| Formula | System | Functional | Remark | Base-10 logarithm of the uptake rate on W(110) relative to HfO₂ at 150 °C | Base-10 logarithm of the uptake rate on W(110) relative to HfO₂ at 250 °C | Base-10 logarithm of the uptake rate on W(110) relative to HfO₂ at 350 °C |
|---|---|---|---|---|---|---|
| pristine W(110) compared to a-HfO₂ with a surface OH density of 6.7 per nm² | initial uptake of ZrCl4 with no inhibitor, 10 Pa precursor partial pressure | transition-state theory on rev-vdW-DF2//r²SCAN+rVV10 (no better than guessing on published processes) | this method missed its lab check on sticking probabilities; first steps on ideal surfaces, not a film's selectivity; one patch of a glass that a learned potential made; this approach missed its lab check on selectivity; uptake on HfO2 may be too high; uptake on W(110) may be too high | 0.0 | 0.0 | 0.0 |